Simulation summary

Mo_Al substitutional defect at the Σ3 (112)/[1-10] symmetric tilt GB in L1₂ Al3Sc, 0.61 solute atoms/nm² / r²SCAN (remark: not checked against measurements) / segregation energy relative to the equivalent site in bulk Al3Sc (negative if bound), most stable site: -0.82 eV